Relaxed structures from a DFT study of Al on Sb's site in BiSbTe3 (P2/m)

They can include metastable forms and reference structures, such as a clean host or a free molecule. Learned potentials proposed many of the starting structures, and made any amorphous part.

A periodic cell (AlBi10Sb9Te30), relaxed in r2SCAN+rVV10:
50
Lattice="-7.5259 8.6777 0.0044 5.0161 4.3389 10.3884 2.5098 8.6777 -10.3928" pbc="T T T"
Sb 1.293 10.87 -8.461
Bi -2.537 13.032 -8.409
Te 0.108 13.037 -6.751
Te 0.097 8.683 -6.722
Te 3.72 10.851 -6.654
Te -3.843 15.215 -6.642
Te -1.19 6.515 -3.779
Te -1.227 15.181 -3.776
Te -5.084 13.043 -3.7
Te -1.021 10.848 -3.584
Te 2.326 8.873 -3.52
Te 2.323 12.806 -3.509
Bi 5.017 12.978 -2.051
Sb 1.251 6.553 -2.007
Bi -2.487 8.679 -2.045
Sb -6.275 10.852 -2.027
Bi -2.473 13.003 -2.032
Sb 1.234 15.117 -2.017
Bi -2.527 17.35 -2.029
Al 1.216 10.835 -1.844
Te 0.084 8.825 -0.107
Te 3.636 10.838 -0.076
Te 0.091 12.858 -0.107
Te 0.004 4.343 -0.025
Te -3.751 6.507 -0.017
Te 3.77 6.515 0.008
Te -3.765 10.844 -0.012
Te 3.758 15.184 -0.02
Te 0.005 17.344 -0.024
Bi 2.492 4.349 2.014
Sb -1.238 6.502 1.989
Bi -5.02 8.697 2.012
Bi 2.496 8.671 2.04
Sb -1.224 10.855 1.99
Sb 6.307 10.889 1.961
Bi 2.507 13.024 2.031
Sb -1.233 15.208 2.021
Te 5.128 8.64 3.666
Te -2.416 8.654 3.678
Te -2.421 13.008 3.684
Te 1.192 6.477 3.773
Te 1.215 10.846 3.769
Te 1.242 15.199 3.757
Te 3.79 6.485 6.604
Te -3.718 10.829 6.618
Te -0.088 8.652 6.681
Te -0.075 13.037 6.685
Bi 2.522 8.66 8.334
Sb -1.264 10.811 8.374
Te -2.504 13.005 10.377

A periodic cell (AlBi10Sb9Te30), relaxed in r2SCAN+rVV10:
50
Lattice="-7.5259 8.6777 0.0044 5.0161 4.3389 10.3884 2.5098 8.6777 -10.3928" pbc="T T T"
Sb 1.298 10.862 -8.463
Bi -2.534 13.049 -8.37
Te 0.116 8.682 -6.724
Te 0.131 13.05 -6.742
Te 3.725 10.851 -6.649
Te -3.818 15.226 -6.62
Te -1.179 6.518 -3.776
Te -1.224 15.188 -3.767
Te -5.085 13.049 -3.702
Te -1.072 10.854 -3.628
Te 2.32 8.878 -3.526
Te 2.326 12.801 -3.508
Sb 1.25 6.56 -1.995
Bi -2.498 8.671 -2.041
Sb -6.272 10.854 -2.036
Bi -2.491 13.009 -2.023
Bi 5.018 12.977 -2.019
Sb 1.233 15.105 -2.016
Bi -2.519 17.362 -2.013
Al 1.12 10.835 -1.93
Te 0.103 8.851 -0.129
Te 0.112 12.845 -0.133
Te 0.014 4.347 -0.024
Te -3.743 6.509 -0.012
Te -7.511 8.67 -0.001
Te -3.752 10.847 -0.008
Te 3.723 10.849 -0.007
Te -3.75 15.194 0.018
Te 3.766 15.194 -0.014
Te 0.024 17.343 -0.014
Sb 6.295 10.885 1.928
Bi 2.498 4.346 2.016
Sb -1.231 6.5 1.989
Bi -5.018 8.691 2.035
Bi 2.503 8.681 2.049
Sb -1.226 10.854 1.993
Bi 2.524 13.028 2.034
Sb -1.231 15.213 2.032
Te 5.131 8.64 3.668
Te -2.4 8.662 3.682
Te -2.412 13.006 3.688
Te 1.203 6.479 3.772
Te 1.224 10.855 3.771
Te 1.242 15.203 3.765
Te 3.793 6.48 6.617
Te -3.709 10.833 6.631
Te -0.077 8.66 6.681
Te -0.076 13.031 6.682
Bi 2.524 8.663 8.341
Sb -1.255 10.8 8.369

A periodic cell (AlBi20Sb19Te60), relaxed in r2SCAN+rVV10:
100
Lattice="10.0357 4.3389 -10.3972 -2.5098 13.0166 10.3928 12.5419 4.3389 10.384" pbc="T T T"
Te 7.598 4.323 -6.723
Te 11.229 6.507 -6.663
Te 13.86 6.527 -3.764
Te 6.516 6.522 -3.573
Te 9.867 4.559 -3.507
Te 9.881 8.499 -3.499
Bi 5.044 4.361 -2.022
Sb 16.297 6.514 -2.017
Bi 12.539 8.663 -2.022
Sb 8.771 10.805 -1.996
Al 8.718 6.527 -1.862
Te 7.607 4.499 -0.114
Te 11.165 6.508 -0.069
Te 7.609 8.536 -0.115
Te 3.772 2.169 -0.014
Te 3.766 6.513 -0.008
Te 15.053 8.679 -0.012
Te 11.294 10.862 -0.004
Te 7.536 13.01 -0.01
Sb 13.832 15.177 1.94
Bi 2.496 4.336 2.009
Bi 10.027 4.338 2.016
Sb 6.286 6.516 1.974
Sb 13.792 6.507 1.97
Bi 2.491 8.667 2.018
Bi 10.022 8.681 2.004
Bi 17.56 8.673 1.999
Sb 13.821 10.848 1.98
Sb 21.337 10.848 1.972
Sb 6.269 10.873 2.022
Bi 10.032 13.024 2.016
Bi 17.56 13.014 2.01
Sb 6.3 15.196 1.954
Bi 10.01 17.364 1.998
Te 12.621 17.374 3.644
Te 5.088 4.34 3.666
Te 1.187 6.484 3.743
Te 8.713 6.511 3.735
Te 16.219 6.494 3.704
Te 5.086 8.663 3.674
Te 12.602 8.665 3.659
Te 8.717 10.849 3.739
Te 16.262 10.83 3.731
Te 5.084 12.987 3.657
Te 12.624 13.016 3.665
Te 20.144 13.003 3.666
Te 8.7 15.202 3.736
Te 16.245 15.178 3.725
Te 3.813 6.502 6.639
Te 11.358 6.524 6.626
Te 3.835 10.858 6.626
Te 11.358 10.86 6.628
Te 3.836 15.21 6.635
Te 11.341 15.216 6.627
Te 18.888 15.189 6.625
Te 7.457 4.356 6.69
Te -0.064 8.666 6.694
Te 7.456 8.699 6.696
Te 14.996 8.701 6.69
Te 14.994 13.026 6.687
Te 7.46 13.059 6.694
Te 14.99 17.366 6.694
Bi 10.041 4.346 8.343
Bi 2.513 8.682 8.346
Bi 10.041 8.688 8.349
Bi 10.037 13.031 8.34
Bi 17.579 17.352 8.347
Sb 6.25 6.512 8.382
Sb 13.797 6.527 8.369
Sb -1.26 10.839 8.383
Sb 6.263 10.874 8.381
Sb 13.788 10.858 8.381
Bi 2.524 13.026 8.351
Bi 17.582 13.013 8.353
Sb 13.782 15.184 8.378
Sb 6.259 15.262 8.393
Bi 10.02 17.383 8.358
Te 8.782 6.511 10.373
Te 5.022 8.687 10.383
Te 12.545 8.678 10.372
Te 1.259 10.854 10.375
Te 8.784 10.855 10.377
Te 5.021 13.034 10.381
Te 12.543 13.016 10.377
Te 8.788 15.193 10.382
Te 16.311 15.182 10.384
Te 12.533 17.359 10.376
Te 16.31 19.524 10.365
Sb 11.302 10.835 12.372
Bi 7.517 13.014 12.403
Sb 3.764 15.17 12.399
Sb 11.297 15.174 12.363
Bi 15.015 17.334 12.359
Te 10.101 13 14.061
Te 6.21 15.182 14.132
Te 13.732 15.176 14.121
Te 10.093 17.342 14.057
Te 8.846 15.194 17.021
Te 12.478 17.367 17.078
Te 10.037 17.351 20.764

A periodic cell (AlBi10Sb9Te30), relaxed in HSE06:
50
Lattice="-7.5259 8.6777 0.0044 5.0161 4.3389 10.3884 2.5098 8.6777 -10.3928" pbc="T T T"
Sb 1.293 10.874 -8.467
Bi -2.539 13.032 -8.428
Te 0.098 8.678 -6.758
Te 0.117 13.055 -6.796
Te 3.716 10.854 -6.695
Te -3.852 15.21 -6.695
Te -1.182 6.514 -3.734
Te -5.093 13.036 -3.667
Te -1.216 15.177 -3.732
Te 2.323 8.869 -3.489
Te -1.011 10.843 -3.541
Te 2.322 12.807 -3.476
Sb 1.254 6.554 -2.001
Bi -2.489 8.678 -2.038
Sb -6.269 10.848 -2.029
Bi -2.469 12.996 -2.023
Bi 5.014 12.974 -2.036
Sb 1.237 15.108 -2.011
Bi -2.533 17.345 -2.013
Al 1.218 10.832 -1.824
Te 0.091 8.834 -0.115
Te 3.623 10.839 -0.086
Te 0.099 12.845 -0.119
Te 0.001 4.337 -0.016
Te -3.754 6.505 -0.014
Te 3.768 6.512 0.01
Te -3.765 10.843 -0.012
Te 3.759 15.19 -0.015
Te 0.01 17.349 -0.019
Te 0 21.683 -0.004
Bi 2.495 4.352 2.002
Sb -1.242 6.509 1.993
Bi -5.018 8.702 1.998
Bi 2.5 8.678 2.018
Sb -1.227 10.857 1.985
Sb 6.31 10.894 1.96
Bi 2.51 13.026 2.021
Sb -1.243 15.216 2.025
Te 5.13 8.63 3.64
Te 1.193 6.491 3.718
Te -2.415 8.657 3.651
Te 1.205 10.849 3.726
Te -2.413 13.009 3.653
Te 1.223 15.197 3.708
Te 3.796 6.484 6.65
Te -0.091 8.658 6.715
Te -3.713 10.827 6.668
Te -0.081 13.034 6.709
Bi 2.521 8.658 8.348
Sb -1.26 10.805 8.382

A periodic cell (AlBi10Sb9Te30), relaxed in DD-RSH-CAM with forces of up to 0.10 eV/Å left:
50
Lattice="-7.5259 8.6777 0.0044 5.0161 4.3389 10.3884 2.5098 8.6777 -10.3928" pbc="T T T"
Sb 1.29 10.87 -8.455
Bi -2.536 13.031 -8.405
Te 0.108 13.048 -6.786
Te 0.095 8.674 -6.743
Te 3.724 10.853 -6.671
Te -3.838 15.205 -6.673
Te -1.191 6.514 -3.76
Te -1.228 15.179 -3.762
Te -5.091 13.042 -3.694
Te -1.016 10.845 -3.563
Te 2.323 8.876 -3.512
Te 2.321 12.805 -3.489
Sb 1.254 6.557 -2.009
Bi -2.491 8.678 -2.048
Sb -6.271 10.85 -2.034
Bi -2.472 13 -2.034
Bi 5.013 12.976 -2.048
Sb 1.234 15.115 -2.021
Bi -2.531 17.346 -2.024
Al 1.216 10.831 -1.837
Te 0.087 8.83 -0.109
Te 3.627 10.837 -0.077
Te 0.099 12.85 -0.111
Te 0 4.343 -0.021
Te -3.751 6.504 -0.014
Te -3.764 10.844 -0.012
Te -3.754 15.189 0.016
Te 3.757 15.194 -0.015
Te 0.012 17.345 -0.017
Bi 2.498 4.351 2.017
Sb -1.235 6.512 1.997
Bi -5.017 8.7 2.014
Bi 2.501 8.677 2.038
Sb -1.226 10.854 1.994
Sb 6.304 10.888 1.965
Bi 2.511 13.026 2.035
Sb -1.239 15.211 2.029
Te 1.205 6.488 3.741
Te 5.127 8.632 3.66
Te -2.418 8.652 3.67
Te -2.414 13.007 3.674
Te 1.231 15.197 3.733
Te 1.214 10.85 3.755
Te 3.787 6.486 6.622
Te -3.719 10.826 6.64
Te -0.087 8.66 6.693
Te -0.08 13.038 6.687
Bi 2.518 8.659 8.332
Sb -1.262 10.809 8.374
Te -2.507 13.004 10.383
